Calculated properties

ordered Ga0.5Al0.5N (P3m1) (-2.4% biaxial strain in the (0001) plane) was studied in revPBE, where its lowest q = 0 optical phonon frequency ν_opt (minus sign if imaginary) equals 173.4 cm^-1. Within LDA, PbCdSn2S4 (C2/m) is found to have a lowest q = 0 optical phonon frequency ν_opt (minus sign if imaginary) of 58.96 cm^-1. zinc-blende BP (-3% biaxial strain in the (111) plane) was studied in GGA-PBEsol, where its lowest q = 0 optical phonon frequency ν_opt (minus sign if imaginary) equals 832.5 cm^-1, its average ε∞ equals 9.370, its long-wavelength refractive index n∞ averaged over polarisation directions equals 3.061 and its birefringence (ne − no) equals 0.056. Measurements on unstrained BP (zinc-blende, F-43m) find an electronic permittivity of 8.2. Measurements on unstrained BP (zincblende, F-43m) find a refractive index of 3.1 (visible range). Within GGA-PBE, HgS (P3_221) is found to have a lowest q = 0 optical phonon frequency ν_opt (minus sign if imaginary) of 33.79 cm^-1 and an average ε∞ of 6.278. As measured, it has an electronic permittivity of 7.9 (α, along c). Within MACE-MPA-0 (machine-learned potential), Sc2YN3 (P-3m1) is found to have a lowest q = 0 optical phonon frequency ν_opt (minus sign if imaginary) of 151.2 cm^-1. Within GGA-PBE, ordered HgS0.5Se0.5 (R-3m) is found to have a lowest q = 0 optical phonon frequency ν_opt (minus sign if imaginary) of -108.3 cm^-1. Ca2AuAs (Fm-3m) was studied in GGA-PBEsol, where its lowest q = 0 optical phonon frequency ν_opt (minus sign if imaginary) equals 64.24 cm^-1. Within GGA-PBE, LiCaAgAl (F-43m) is found to have a lowest q = 0 optical phonon frequency ν_opt (minus sign if imaginary) of 110.2 cm^-1. Within r²SCAN, anatase-type ZrO2 (I4_1/amd) (+2% biaxial strain in the (001) plane) is found to have a lowest q = 0 optical phonon frequency ν_opt (minus sign if imaginary) of 140.1 cm^-1, an average ε∞ of 4.138, a long-wavelength refractive index n∞ averaged over polarisation directions of 2.034 and a birefringence (ne − no) of -0.027. Measurements on unstrained ZrO2 (baddeleyite, P21/c) find a size of the birefringence of 0.07 (single crystal, at 589 nm). Measurements on unstrained ZrO2 (phase not stated) find an electronic permittivity of 4.8 (from refractive index squared) and a refractive index of 2.15. Within GGA-PBE, HgSiNP (P3m1) (-0.75% uniaxial strain along [11-20]) is found to have a lowest q = 0 optical phonon frequency ν_opt (minus sign if imaginary) of 62.03 cm^-1. Within SevenNet-0 (machine-learned potential), BaCaRu2O6 (I-42m) is found to have a lowest q = 0 optical phonon frequency ν_opt (minus sign if imaginary) of -98.68 cm^-1. Within Tersoff (force field), cubic GaAs (-3% uniaxial strain along [001], other dimensions held) is found to have a lowest q = 0 optical phonon frequency ν_opt (minus sign if imaginary) of 358.1 cm^-1. Within WC, wurtzite CdTe (+0.8% biaxial strain in the (0001) plane) is found to have a lowest q = 0 optical phonon frequency ν_opt (minus sign if imaginary) of 24.71 cm^-1. Within GGA-PBE, HfSnO4 (Cmmm) (+3% shear strain between [010] and [001]) is found to have a lowest q = 0 optical phonon frequency ν_opt (minus sign if imaginary) of 115.3 cm^-1. Within GGA-PBE, ordered Sc0.5Ga0.5N (P4/mmm) is found to have a lowest q = 0 optical phonon frequency ν_opt (minus sign if imaginary) of 70.45 cm^-1. Within SevenNet-l3i5 (machine-learned potential), YScGaN3 (P3m1) is found to have a lowest q = 0 optical phonon frequency ν_opt (minus sign if imaginary) of 92.19 cm^-1. Within GGA-PBEsol, hcp Zr (-3.6% biaxial strain in the (0001) plane, other dimensions held) is found to have a lowest q = 0 optical phonon frequency ν_opt (minus sign if imaginary) of 47.40 cm^-1. BaAl4 (I4/mmm) (+4.5% biaxial strain in the (001) plane) was studied in LDA, where its lowest q = 0 optical phonon frequency ν_opt (minus sign if imaginary) equals 61.59 cm^-1. Within GGA-PBEsol, LaRuSi (P4/nmm) is found to have a lowest q = 0 optical phonon frequency ν_opt (minus sign if imaginary) of 97.46 cm^-1. Within PET-OMat-S (machine-learned potential), AuIn2Sn2 (C2/c) is found to have a lowest q = 0 optical phonon frequency ν_opt (minus sign if imaginary) of 30.16 cm^-1. Zr5Al2C3 (R-3m) was studied in PET-OMAD-S (machine-learned potential), where its lowest q = 0 optical phonon frequency ν_opt (minus sign if imaginary) equals 56.87 cm^-1. Within GGA-PBEsol, CsInO2 (P6_3/mmc) is found to have a lowest q = 0 optical phonon frequency ν_opt (minus sign if imaginary) of 45.84 cm^-1, an average ε∞ of 4.681, a long-wavelength refractive index n∞ averaged over polarisation directions of 2.163 and a birefringence (ne − no) of -0.072. Within PET-OMat-S (machine-learned potential), In4Al2N3P3 (Cm) is found to have a lowest q = 0 optical phonon frequency ν_opt (minus sign if imaginary) of 72.37 cm^-1. L12 Ag3In (+1.6% biaxial strain in the (111) plane) was studied in r²SCAN+D4, where its lowest q = 0 optical phonon frequency ν_opt (minus sign if imaginary) equals 87.22 cm^-1. Within GGA-PBEsol, a 2D sheet of Sb2Te3 (+3% biaxial strain in its plane) is found to have a lowest q = 0 optical phonon frequency ν_opt (minus sign if imaginary) of 47.32 cm^-1. BaSrHfPbO6 (F-43m) was studied in SevenNet-l3i5 (machine-learned potential), where its lowest q = 0 optical phonon frequency ν_opt (minus sign if imaginary) equals -141.3 cm^-1. VSi5C6 (P3m1) was studied in PET-OMat-S (machine-learned potential), where its lowest q = 0 optical phonon frequency ν_opt (minus sign if imaginary) equals 100.9 cm^-1. AgAl3 (P-6m2) was studied in GGA-PBEsol, where its lowest q = 0 optical phonon frequency ν_opt (minus sign if imaginary) equals 85.32 cm^-1. K4ZnP2 (R-3m) was studied in GGA-PBEsol, where its lowest q = 0 optical phonon frequency ν_opt (minus sign if imaginary) equals 52.44 cm^-1. LiAg2Ga (Fm-3m) was studied in GGA-PBE, where its lowest q = 0 optical phonon frequency ν_opt (minus sign if imaginary) equals 92.74 cm^-1. Within GGA-PBE, ZrSiC2 (R3m) is found to have a lowest q = 0 optical phonon frequency ν_opt (minus sign if imaginary) of 138.0 cm^-1. Cd2As2O7 (C2/m) (on the lattice of Mg2As2O7) was studied in GGA-PBEsol, where its lowest q = 0 optical phonon frequency ν_opt (minus sign if imaginary) equals -162.1 cm^-1, its average ε∞ equals 3.891 and its long-wavelength refractive index n∞ averaged over polarisation directions equals 1.972.